Calculated properties

With phonons alone in r²SCAN, at 300 K, we obtain for intermetallic LaNi2ZnAl4 (space group Immm) a mean free path of electrons at 300 K in r2SCAN of 12.3 nm. With phonons alone in r²SCAN, at 300 K, we obtain for CrB-type yttrium monosilicide (space group Cmcm) a mean free path of electrons at 300 K in r2SCAN of 8.3 nm. Calculations on intermetallic ThPdAl (space group P-62m) with phonons alone in r²SCAN, at 300 K yield a mean free path of electrons at 300 K in r2SCAN of 5.9 nm. Calculations on the lead tantalum sulfide PbTaS2 (space group P6_3/mmc) with phonons alone in r²SCAN, at 300 K yield a mean free path of electrons at 300 K in r2SCAN of 13.5 nm.